compound  system  theory  remark  energy of adsorption before reaction, with negative values for bound states [eV]  energy of reaction, from isolated reactants to product [eV]
bare Si(001)-(2×1) surface with rebonded SB steps  reaction AsH3(g) → AsH2* + H* (dissociative adsorption) at the two atoms of the upper terrace's last dimer (bare Si and bare Si), 4.73 nm² surface cell  r2SCAN+rVV10  not checked against measurements; the steps were kept buckled, though a level form with spins is lower in some methods  -0.78  -2.38